trigonal SrZrTeO₆ (space group P312) by DFT (r2SCAN) => rms vibrational amplitude of strontium in the c direction at 298 K 0.080 Å, rms thermal displacement of Sr atoms normal to the c axis at 298 K 0.097 Å, rms vibrational amplitude of zirconium in the c direction at 298 K 0.103 Å, rms thermal displacement of Zr atoms normal to the c axis at 298 K 0.068 Å, rms vibrational amplitude of tellurium in the c direction at 298 K 0.080 Å, rms thermal displacement of Te atoms normal to the c axis at 298 K 0.065 Å
hexagonal Li₈GeO₆ (space group P6₃cm) by DFT (r2SCAN) (remark: signs depend on the cell's orientation) => second harmonic generation (SHG) coefficient d31 0.39 pm/V, second harmonic generation (SHG) coefficient d33 -0.17 pm/V
monoclinic Mg₆Se₅S (space group C2/m), p-type conduction by r²SCAN + spin-orbit coupling => maximum PF/τ at 300 K with a Seebeck coefficient of at least 100 μV/K in magnitude 12 ×10¹⁰ W/(m K² s)
tetragonal AgPN₂ (space group I4̄2d) by DFT (r2SCAN) => C11 312 GPa, C12 118 GPa, C13 163 GPa, C33 275 GPa, C44 112 GPa, C66 82.0 GPa
monoclinic NdHo₃S₆ (space group P2₁/m) by DFT (r2SCAN) => root-mean-square displacement of sulfur atoms along a at 298 K 0.086 Å, b-axis RMS displacement of S at 298 K 0.086 Å, rms vibrational amplitude of sulfur in the c direction at 298 K 0.084 Å
chalcopyrite-ordered InGaAs₂ by r²SCAN+rVV10 and r²SCAN => Fröhlich α (electrons) 0.052, conduction-band polaron binding energy 1.6 meV, polaronic electron mass 0.033 m_0, hole polaron coupling constant (Froehlich alpha) 0.177, hole polaron stabilization energy 5.5 meV, average ħω_LO 31 meV
orthorhombic YScO₃ (space group Ibca) by DFT (r2SCAN) => αV/3 at 300 K 7.6 ×10⁻⁶ K⁻¹, average linear CTE (300–1000 K) 9.0 ×10⁻⁶ K⁻¹, direction-averaged linear thermal expansivity at 300 K from a full quasi-harmonic calculation 7.9 ×10⁻⁶ K⁻¹, average Gruneisen parameter at 300 K 1.49, thermal pressure slope αV·KT at 300 K 3.6 MPa/K, volumetric expansion from zero-point vibrations relative to the static lattice 0.70 % of volume
LaAl3(BO3)4 (space group R32) by DFT (r2SCAN) => highest polar LO phonon frequency 1472 cm⁻¹
tetragonal BaNi₂P₂ (space group I4/mmm) by DFT (r2SCAN) => unscreened plasma frequency 5.0 eV, Fermi-surface rms of the electron group velocity 0.52 ×10⁶ m/s, DOS at EF summed over both spin channels 0.65 per eV per atom, dimensionless electron–phonon coupling (EPC) strength λ 0.65, λtr 0.74, phonon energy at 50% of the integrated transport EPC strength λtr 14 meV
CsSnSe2S (space group P-1), at 300 K by r²SCAN+rVV10 => median heat-carrier speed in the least thermally conductive direction 0.89 km s⁻¹, median τph (heat carriers, lowest-κ direction) 13 ps
trigonal ZnSnTeO₆ (space group P321) by DFT (r2SCAN) => largest thickness-shear coupling k² 0.5 %, highest transverse thin-film piezoelectric coefficient e31,f 0.31 C/m2, max. energy harvesting FoM 0.87 GPa
trigonal BiScV₂O₈ (space group P3̄m1) by DFT (r2SCAN) (remark: has imaginary modes) => wavenumber of the most imaginary phonon mode -80 cm⁻¹, highest phonon frequency ω_max 1001 cm⁻¹, highest long-wavelength LO phonon frequency ωLO 1001 cm⁻¹
cubic Mn₂RuSi (space group F4̄3m) by DFT (r2SCAN) => mean on-site force constant Φii of Mn 167 N/m, mean on-site force constant Φii of Ru 162 N/m, mean on-site force constant Φii of Si 128 N/m
orthorhombic CaIrIn₄ (space group Pmma), p-type conduction by r²SCAN + spin-orbit coupling (remark: The undoped crystal's own electrons and holes change the coefficient by 10 μV/K or more up to 10²¹ per cm³ at 300 K, up to 10²¹ at 600 K and up to 10²¹ at 900 K, and the second set's often at heavier doping and lower temperature too. Those values, of which some even have their sign reversed, hang on the overlap, and on giving electrons and holes the same relaxation time. HSE06 gives these bands no gap) => Seebeck coefficient at 600 K and a carrier concentration of 1e+18 cm⁻³ 2 μV/K, Seebeck coefficient at 600 K and a carrier concentration of 1e+19 cm⁻³ 2 μV/K, Seebeck coefficient at 600 K and a carrier concentration of 1e+20 cm⁻³ 1 μV/K, Seebeck coefficient at 600 K and a carrier concentration of 1e+21 cm⁻³ -2 μV/K
Ba2ZnSe3 (space group Pnma), at 600 K by r²SCAN+rVV10 => κ_lat (a axis) 0.67 W/mK, b-axis lattice thermal conductivity 1.1 W/mK, κph ∥ c 0.70 W/mK
CdZnTe2 (space group R3m) by r²SCAN + spin-orbit coupling => intrinsic Seebeck coefficient at 600 K with DOS scattering -844 μV/K, intrinsic Seebeck coefficient at 900 K with DOS scattering -570 μV/K
monoclinic Cs₃Ba₂USe₆ (space group C2/m), evaluated at temperature T = 300 K by r²SCAN+rVV10 => lattice component of thermal conductivity (κl) 1.0 W/mK, κL (isotopically pure) 1.0 W/mK, lattice contribution to the thermal conductivity with 100 nm grains 0.77 W/mK, lattice thermal diffusivity (D_lat) 0.91 mm²/s, isochoric volumetric heat capacity 1.09 MJ/(m³ K), heat-capacity-weighted mean anharmonic linewidth relative to frequency (%) 2.4
tetragonal Cu₃AsSe₄ (space group I4̄2m) by DFT (r2SCAN) => percentage change in lattice constant a for a volume change of 1% 0.33, linear strain along c (%) per 1% increase in volume 0.34
rhombohedral LaAuTeS (space group R3̄m), p-type conduction by r²SCAN + spin-orbit coupling (remark: The undoped crystal's own electrons and holes change the coefficient by 10 μV/K or more up to 10¹⁹ per cm³ at 300 K, up to 10²⁰ at 600 K and up to 10²⁰ at 900 K, and the second set's often at heavier doping and lower temperature too. Those values, of which some even have their sign reversed, hang on the gap, and on giving electrons and holes the same relaxation time. r2SCAN can close a real gap) => Seebeck coefficient at 600 K and a carrier concentration of 1e+18 cm⁻³ -39 μV/K, Seebeck coefficient at 600 K and a carrier concentration of 1e+19 cm⁻³ -10 μV/K, Seebeck coefficient at 600 K and a carrier concentration of 1e+20 cm⁻³ 103 μV/K, Seebeck coefficient at 600 K and a carrier concentration of 1e+21 cm⁻³ 44 μV/K
MoPt2-type VPt₂ (space group Immm), evaluated at temperature T = 300 K by DFT (r2SCAN) => cutoff frequency for 50% of the phonon heat transport 78 cm⁻¹, cutoff frequency for 90% of the phonon heat transport 163 cm⁻¹
triclinic FeTa₂F₁₂ (space group P1̄) by r²SCAN+U+rVV10 => net magnetization 0.27 μB per atom
monoclinic Cs₂Hg₃I₈·H₂O (space group Cm) by r²SCAN+rVV10 => minimum O–H interatomic distance 0.97 Å, minimum Hg–I interatomic distance 2.72 Å, minimum Cs–O interatomic distance 3.16 Å
tetragonal MgZnSi₂P₄ (space group I4̄) by DFT (r2SCAN) => linear thermal expansion coefficient αa at 300 K 7.1 ×10⁻⁶ K⁻¹, αb (300 K) 7.1 ×10⁻⁶ K⁻¹, linear thermal expansion coefficient along the c axis at 300 K 0.3 ×10⁻⁶ K⁻¹
rhombohedral LiBa₃SbO₆ (space group R3̄c) by DFT (r2SCAN) => root-mean-square displacement of Li along one axis at 298 K 0.210 Å, root-mean-square displacement of Ba along one axis at 298 K 0.086 Å, root-mean-square displacement of Sb along one axis at 298 K 0.067 Å, root-mean-square displacement of O along one axis at 298 K 0.109 Å
triclinic Cs₂Hg₃Sn₂S₈ (space group P1̄), n-type carriers by r²SCAN + spin-orbit coupling => Seebeck coefficient at 600 K and a carrier concentration of 1e+18 cm⁻³ -453 μV/K, Seebeck coefficient at 600 K and a carrier concentration of 1e+19 cm⁻³ -260 μV/K, Seebeck coefficient at 600 K and a carrier concentration of 1e+20 cm⁻³ -100 μV/K
AgAl3As2Se2 (space group P-4m2) by DFT (r2SCAN) => Fröhlich α (electrons) 0.265, conduction-band polaron binding energy 10 meV, polaronic electron mass 0.17 m_0, hole polaron coupling constant (Froehlich alpha) 0.608, hole polaron stabilization energy 23 meV, polaron-renormalized hole effective mass 1.0 m_0
orthorhombic Ca₂Pt₃Al₉ (space group Cmcm) by DFT (r2SCAN) => highest phonon frequency ω_max 409 cm⁻¹, arithmetic mean of the phonon frequencies 231 cm⁻¹, Debye temperature from the mean phonon frequency 444 K, widest gap in the phonon density of states 0 cm⁻¹, zero-point vibrational energy 43.0 meV per atom, constant-volume specific heat (Cv, 298 K) 0.342 J g⁻¹ K⁻¹
orthorhombic In₃PS₃ (space group Pmn2₁) by r²SCAN and r²SCAN+rVV10 => static εr 11.4
orthorhombic CuInZrSe₃ (space group Cmcm), p-type conduction by r²SCAN + spin-orbit coupling (remark: The undoped crystal's own electrons and holes change the coefficient by 10 μV/K or more up to 10¹⁹ per cm³ at 600 K and up to 10²⁰ at 900 K, and the second set's often at heavier doping and lower temperature too. Those values hang on the gap, and on giving electrons and holes the same relaxation time. r2SCAN usually makes a gap too narrow. HSE06 gives these bands a gap of 0.78 eV) => maximum power factor per unit relaxation time (PF/τ) at 300 K 8.7 ×10¹⁰ W/(m K² s), maximum power factor per unit relaxation time (PF/τ) at 600 K 25 ×10¹⁰ W/(m K² s), maximum power factor per unit relaxation time (PF/τ) at 900 K 40 ×10¹⁰ W/(m K² s)
monoclinic AgBiF₅ (space group C2/c) by DFT (r2SCAN) => volume 18.1 Å3/atom
monoclinic Ba₂Mg₂As₂O (space group C2/m) by DFT (r2SCAN) => frequency of the most intense IR-active phonon 569 cm⁻¹, absolute infrared intensity of the most intense band 877 km/mol, total infrared absorption intensity 3400 km/mol, highest polar LO phonon frequency 603 cm⁻¹
tetragonal Na₂Fe₂OSe₂ (space group I4/mmm), evaluated at temperature T = 300 K by DFT (r2SCAN) => median free path ℓ of the phonons that carry heat 17 nm, median group velocity vg of the heat carriers 2.5 km s⁻¹, median lifetime of heat-carrying phonons 6.0 ps